With Buckingham (force field), we obtain for anatase titanium dioxide (I41/amd, tetragonal) (+3% biaxial strain parallel to (001), zero out-of-plane strain) an E_strained − E_unstrained of 29.72 meV atom⁻¹ and a mean in-plane stress (negative in compression) of 12.73 GPa.
With PET-OMat-S (machine-learned potential), we obtain for titanium nitride (-1.5% uniaxial deformation along [001]) an E_strained − E_unstrained of 3.357 meV atom⁻¹ and a uniaxial stress (+ tensile, − compressive) of -7.622 GPa.